compound  case  method  remark  result
α-cristobalite SiO2(101) with 4.9 Cl per nm²  butanethiol adsorbed, 1.63 nm² cell, gas at 10 Pa  transition-state theory on optB88-vdW//r2SCAN+rVV10  not checked against measurements  log10 of the fractional coverage of physisorbed or chemisorbed intact molecules in equilibrium with the gas at 250 °C, not counting reactions -8.1
bare Ru(0001)  NH3 adsorbed on a full inhibitor layer of acetic acid (bound by AcOH → C2H3O2* + ½ H2; 7.6 per nm²), 1.57 nm² cell, gas at 10 Pa  transition-state theory on rev-vdW-DF2//r2SCAN+rVV10  r2SCAN+rVV10 missed its lab check on layers' densities and losses; includes a rearrangement of the surface  log10 of the fractional coverage of physisorbed or chemisorbed intact molecules in equilibrium with the gas at 250 °C, not counting reactions -10.6
OH-covered Cu2O(100) (5.6 bridging OH per nm²), a model for native Cu oxide  bis(ethylcyclopentadienyl)ruthenium adsorbed, cell footprint 1.43 nm², gas pressure set to 10 Pa  transition-state theory on rev-vdW-DF2//r2SCAN+rVV10  not checked against measurements  log10 of the fractional coverage of physisorbed or chemisorbed intact molecules in equilibrium with the gas at 250 °C, not counting reactions -6.2
a-HfO2 (6.7 OH/nm²)  Mo(CO)6 adsorbed, cell footprint 1.19 nm², gas pressure set to 10 Pa  transition-state theory on ωB97M-V//r2SCAN+rVV10  not checked against measurements; one patch of a glass that a learned potential made  log10 of the fractional coverage of physisorbed or chemisorbed intact molecules in equilibrium with the gas at 250 °C, not counting reactions -6.0
bare amorphous Al2O3 substrate  MoF6 adsorbed, cell footprint 1.11 nm², gas pressure set to 10 Pa  transition-state theory on rev-vdW-DF2//r2SCAN+rVV10  this method missed its lab check on desorption; one patch of a glass that a learned potential made; the adsorbed molecule has a nearly broken bond  log10 of the fractional coverage of physisorbed or chemisorbed intact molecules in equilibrium with the gas at 250 °C, not counting reactions 0.0
bare TiN(100)  MoO2Br2 adsorbed on a full inhibitor layer of butanethiol (bound by BuSH → C4H9S* + ½ H2; 5.6 per nm²), 1.78 nm² cell, gas at 10 Pa  transition-state theory on rev-vdW-DF2//r2SCAN+rVV10  not checked against measurements; the reference layer relaxed to a lower form; with estimated vibrations  log10 of the fractional coverage of physisorbed or chemisorbed intact molecules in equilibrium with the gas at 400 °C, not counting reactions -11.5
a-Si3N4 with 4.3 NH2/nm² and 4.3 NH/nm²  butanoic acid adsorbed, cell footprint 1.16 nm², gas pressure set to 10 Pa  transition-state theory on ωB97M-V//r2SCAN+rVV10  not checked against measurements; one patch of a glass that a learned potential made; the slab has a lower form  log10 of the fractional coverage of physisorbed or chemisorbed intact molecules in equilibrium with the gas at 250 °C, not counting reactions -4.1
a-TiO2 (4.1 OH/nm²)  TiCl4 adsorbed on a full inhibitor layer of butanethiol (bound by BuSH + OH* → C4H9S* + H2O; 2.7 per nm²), less one molecule per cell,, cell footprint 1.46 nm², gas pressure set to 10 Pa  transition-state theory on HSE06-D3(BJ)//r2SCAN+rVV10  not checked against measurements; one patch of a glass that a learned potential made; with estimated vibrations  log10 of the fractional coverage of physisorbed or chemisorbed intact molecules in equilibrium with the gas at 250 °C, not counting reactions 0.0
clean (110) facet of W  AlCl3 adsorbed on a full inhibitor layer of (dimethylamino)trimethylsilane (bound by SiMe3(NMe2) → SiC5H14N* + ½ H2; 2.0 per nm²), less one molecule per cell,, cell footprint 1.48 nm², gas pressure set to 10 Pa  transition-state theory on r2SCAN+rVV10  not checked against measurements; with estimated vibrations  log10 of the fractional coverage of physisorbed or chemisorbed intact molecules in equilibrium with the gas at 250 °C, not counting reactions 0.0
clean (0001) facet of Co  HfCl4 adsorbed on a full inhibitor layer of aniline (bound by aniline → C6H6N* + ½ H2; 2.0 per nm²), cell footprint 1.47 nm², gas pressure set to 10 Pa  transition-state theory on r2SCAN+rVV10  not checked against measurements; the inhibitors move aside, over an unknown barrier; with estimated vibrations  log10 of the fractional coverage of physisorbed or chemisorbed intact molecules in equilibrium with the gas at 250 °C, not counting reactions 0.0
clean (111) facet of Cu  MoOF4 adsorbed, cell footprint 0.88 nm², gas pressure set to 10 Pa  transition-state theory on rev-vdW-DF2//r2SCAN+rVV10  this method missed its lab check on desorption  log10 of the fractional coverage of physisorbed or chemisorbed intact molecules in equilibrium with the gas at 250 °C, not counting reactions -7.8
bare Mo(110)  H2O adsorbed on a full inhibitor layer of aniline (bound by aniline → C6H6N* + ½ H2; 2.6 per nm²), 1.54 nm² cell, gas at 10 Pa  transition-state theory on optB88-vdW//r2SCAN+rVV10  r2SCAN+rVV10 missed its lab check on layers' densities and losses  log10 of the fractional coverage of physisorbed or chemisorbed intact molecules in equilibrium with the gas at 250 °C, not counting reactions -7.5